Ge2PBr, I on the Br site in a sheet, 1 out of 8 | HSE06@PBE | theoretical maximum gap around the Fermi energy: 1.563 eV | theoretical electronic gap between occupied and empty levels: 1.563 eV